DFT results

Q: What does r²SCAN+D3(BJ) give for a sheet of Li2TeCl6 (P-31m) (1 layer)?
A: The calculated E_g (direct) is 3.357 eV.

Task: estimate the r2SCAN result for Cu2NPZr6 (C2/m, no. 12).
Answer: volumetric mass density 6.608 g/cm3, average nearest-neighbour interatomic distance 2.435 Å, unit cell dimension a 11.31 Å, b lattice parameter 3.461 Å, length of lattice vector c 9.236 Å and β angle of the conventional unit cell 90.40 deg

Q: What does r2SCAN give for CuFe4NiPt3 (Cm, no. 8)?
A: The density of states within about 0.4 eV of the Fermi energy is 0.607 states/eV per atom, the degree of spin polarisation around E_F is -53.30 % and the largest local magnetic moment (spin contribution) is 3.126 Bohr magnetons.

Task: estimate the r2SCAN result for andalusite-type Al2GeO5.
Answer: volumetric mass density 3.797 g/cm3, average nearest-neighbour interatomic distance 1.781 Å, unit cell dimension a 7.926 Å, b lattice parameter 8.045 Å, length of lattice vector c 5.668 Å and average distance from Al to its 5 nearest neighbors 1.878 Å

Q: What does LDA give for the (001) facet of ullmannite-type BiIrTe (16.3 Å film)?
A: The ionization potential is 4.89 eV.

Task: estimate the WC result for the (101) facet of Ba2La4O2Sb3 (I4/mmm, no. 139) (9.7 Å film).
Answer: electron work function 1.40 eV

Task: estimate the r2SCAN result for a neutral As vacancy (site 7 of 8) in Ga3AlAs4 (R3m) (48-atom cell).
Answer: average outward displacement of the defect's nearest neighbors -0.217 Å and maximum change in position of a host atom 0.489 Å

Task: estimate the vdW-DF3-opt2 result for FeGaN2 (P-4m2, no. 115).
Answer: calculated VBM–CBM gap 0.00 eV